First-principles data

Crystal	Symmetry	System	Theory	Remark	Result
free-standing (100) film of 6 cation layers cut from body-centred tetragonal (P42/mnm) AlN	-	indexed on a 5.3 × 5.3 × 3.1 Å cell, bare	HSE06 on r²SCAN+rVV10 geometries	not checked against measurements; the k-mesh can miss a band edge	bulk-referenced electron affinity (average of the two surfaces) 1.43 eV
AuAl2	#225	fluorite-type structure, in shear on (001) along [100], other stresses relaxed	DFT (r2SCAN)	-	separation of the neighboring aluminum atoms pulled apart most when sheared to 0% strain 3.003 angstrom; separation of the neighboring aluminum atoms pulled apart most when sheared to 1.4% strain 3.032 angstrom; separation of the neighboring aluminum atoms pulled apart most when sheared to 3.5% strain 3.086 angstrom; separation of the neighboring aluminum atoms pulled apart most when sheared to 7% strain 3.199 angstrom; separation of the neighboring aluminum atoms pulled apart most when sheared to 10.5% strain 3.352 angstrom; separation of the neighboring aluminum atoms pulled apart most when sheared to 14% strain 3.483 angstrom
adsorbate-free W(110)	-	C atom (in C3H7Si; bonded to 3 H and C) of reacted Si(nPr)Cl3 (split into C3H7Si (on W) and 3 × Cl (on W)), coverage 0.88 per nm²	r²SCAN on r²SCAN+rVV10 geometries	other products may be lower; a charge-transfer final state, so the main line may lie higher	Bader charge of C with the core hole (hole charge included) -1.11 e; ΔN_Bader of the adsorbate (core-hole state minus ground state, overestimates charge transfer) 0.62
monoclinic HfO2	P21/c	interstitial Ni, charge +1, spin 1/2, about Ci symmetry, nucleus: Hf with 7 O at 2.04 to 2.25 Å, 3.78 Å from the atom with the most spin, mean of 2 alike	PBEsol on HSE06 geometries	hardly checked against measurements for such a metal; the isotropic part lacks core polarization	isotropic hyperfine coupling constant of ¹⁷⁷Hf 1.28 MHz; axial hyperfine constant b of hafnium-177 with A∥ = a + 2b 0.50 MHz
N occupying the oxygen site in a-InGaZnO4	-	at an O site originally bonded to Ga at 1.84 Å, Zn at 1.96 Å, In at 2.19 Å	HISS	a learned potential made the glass; not checked against measurements, and a related check on crystals missed; a single hole may be bound too weakly; one site in one model; includes a lasting rearrangement of the glass	effective electron–electron correlation energy U 1.22 eV
HCHO on Ru(0001)	-	-	optB88-vdW//rev-vdW-DF2	the same calculation in rev-vdW-DF2 missed its lab check on binding energies	ΔG_ads (harmonic approximation, 200 °C, 10 Pa) -0.07 eV; ΔG_ads (harmonic approximation, 300 °C, 10 Pa) 0.19 eV; ΔG_ads (harmonic approximation, 400 °C, 10 Pa) 0.45 eV
interstitial-type O defect near the boundary of non-crystalline Al2O3 on non-crystalline InGaZnO4	-	3.9 Å into the amorphous InGaZnO4 from interface 1, bonded to 1 Ga + 2 O at charge +2, bonded to 1 Ga + 2 In at charge -2, Fermi level at the VBM of amorphous InGaZnO4, against O2 molecules	DFT (r2SCAN)	one site in one model; its depth differs with its charge; not checked against measurements	formation energy, charge state +1 0.50 eV
tetragonal (P42/nmc) ZrO2	-	clamped to the polar phase's (101) plane at +2% biaxial strain, in its own lowest orientation	DFT (PBEsol)	not checked against measurements	computed E_g 3.91 eV